At the HSE06+D3 level, ordered Ta₀.₅Nb₀.₅I₃Br (C2) shows a ΔH_mix relative to TaI₃Br (C2/m) and NbI₃Br (C2/m) of -3.198 meV/atom.